Simulation summary

## CaCu9Al4 (I4/mcm, #140)
r2SCAN meta-GGA results
width of the photon-energy range with hyperbolic dispersion: 0.00 eV
average imaginary part of the interband relative permittivity (800–2500 nm): 51

## NaLiGa2Cl8 (I-4m2)
r2SCAN+rVV10 results
VB1–VB2 splitting: 0.00 eV

## Ba2Sr3CaS6 (C2/m, #12)
r2SCAN+rVV10 results
first-neighbor distance r(Ca–S): 2.95 Å
first-neighbor distance r(Sr–S): 2.98 Å
first-neighbor distance r(Ba–S): 3.11 Å

## SrPt2In2 (C2/m, #12)
r2SCAN meta-GGA results
atomic volume: 23.9 A^3/atom